Simulation summary

1. SrMg₂N₂ (P4mm): AM05 electron effective mass 0.21 electron masses
2. Cd₂HgZnS₄ (P3m1), ε_biax = +1.6% in the (0001) plane, all other strains zero: PBE electron effective mass 0.09 electron masses
3. Li2PtF6 (P42/mnm): mBJ (remark: doubtful) electron effective mass 2.82 electron masses
4. K₆Si₂O₇ (P2₁/c), ε_[010] = +2.4%, uniaxial: PBEsol electron effective mass 0.47 electron masses
5. HgCd₄Te₅ (I4̄): PBE electron effective mass 0.04 electron masses
6. InGaAlP₃ (Imm2), (001) plane strained biaxially by +3%: PBE electron effective mass 0.17 electron masses
7. MgZnO₂ (P3m1), (101̄0) plane strained biaxially by +2%: GLLB-SC electron effective mass 0.33 electron masses
8. TiSiC₂ (Cm), at p = 6 GPa: PBE (remark: doubtful) electron effective mass 1.62 electron masses
9. Zr3Si3N8 (R3): PBEsol electron effective mass 1.05 electron masses
10. InScN₂ (P3m1): SCAN electron effective mass 0.21 electron masses
11. SrPbY4O8 (Amm2): PBE electron effective mass 0.83 electron masses
12. rutile ZnF2 (P42/mnm): PBE+D3 electron effective mass 0.43 electron masses